| crystal | case | method | remark | typical Sc–Sc nearest-neighbor distance [angstrom] | typical Sc–Al distance (closest Al to each Sc) [angstrom] | typical Al–Al nearest-neighbor distance [angstrom] |
|---|---|---|---|---|---|---|
| Al2Sc (amorphous) | melted and then quenched | DFT-PBEsol | a learned potential made the glass | 3.22 | 2.82 | 2.63 |